DFT results

SrBeSbH (P3m1), (11-20) surface, 16.8 Å film by HSE06 -> E_vac − E_VBM 4.54 eV